formula & space group & system & method & result \\
\hline
PtNi6Ge & P-6m2, No. 187 & spin polarization neglected & DFT-LDA & density of states within about 0.2 eV of the Fermi energy 1.808 states/eV per atom \\
Nb2Cr3Ru & R-3m, No. 166 & - & r2SCAN meta-GGA & density of states within about 0.2 eV of the Fermi energy 1.421 states/eV per atom \\
FePd3Cu & Cmcm, No. 63 & - & HSE06 hybrid DFT & density of states within about 0.2 eV of the Fermi energy 0.294 states/eV per atom; spin polarisation near the Fermi level -34.40 %; largest local spin magnetic moment μ_spin 3.806 μB \\
ScRhIn5 & P4/mmm, No. 123 & under uniaxial strain of +1% in the [100] direction & SCAN & density of states within about 0.2 eV of the Fermi energy 0.298 states/eV per atom \\